SiO2 on Si(001), O atom (bonded to 1 Si at 1.59 Å and 1 Sb at 1.92 Å with an angle of 170°; bonded to the added Sb; 3.8 Å into the amorphous SiO2 from the interface) at a Si dangling bond (backed by three O) with Sb in place of the Si (charge 0; 3.0 Å into the amorphous SiO2 from the interface) in a stack by HSE06 ΔSCF (remark: atoms' shifts narrowly missed their lab check; one small model of the interface) -> O 1s core-electron binding energy shift (ΔCEBE), zeroed at the interior average of the amorphous SiO2 film without the defect -1.09 eV